First-principles data

Ba₃Pd₄Sb₄ (C2/m, monoclinic) / r²SCAN+rVV10 / N(EF) with SOC: 0.45 per eV per atom
NaInGeS₄ (Cmcm, orthorhombic) / r²SCAN+rVV10 / 5s-projected electron count per In site in the occupied bands: 0.9 / occupied In 5s band centre relative to the VBM: -6.19 eV / 5p-projected electron count per In site in the occupied bands: 1.5 / 4s-projected electron count per Ge site in the occupied bands: 1.2 / occupied Ge 4s band centre relative to the VBM: -9.87 eV / 4p-projected electron count per Ge site in the occupied bands: 2.1
ScHfPd₃ (C2/m, monoclinic) / r2SCAN meta-GGA / DOS(EF): 0.44 per eV per atom
GeNb₃(PO₄)₆ (R3, rhombohedral) / HSE06 hybrid DFT / largest sphere-integrated Nb moment magnitude: 0.44 μB
Zr₃Mn₈Si (Cm, monoclinic) / r2SCAN meta-GGA / first-neighbor distance r(Mn–Mn): 2.47 Å / dNN(Mn–Si): 2.84 Å / dNN(Zr–Mn): 2.86 Å
NiPtAl (I4mm, tetragonal) / r2SCAN meta-GGA / absolute value of the nuclear quadrupole coupling constant of aluminum: 0.226 MHz / position of the highest-frequency peak in the aluminum NQR spectrum: 0.068 MHz
K2LaPaTe4 (P2/m) / r²SCAN+rVV10 / largest on-site spin moment (sphere-integrated): 1.51 μB
CaBi₄Si₃O₁₃ (P6₃, hexagonal) / r2SCAN meta-GGA / C11: 159 GPa / C12: 44.4 GPa / C13: 49.2 GPa / C33: 142 GPa / C44: 36.2 GPa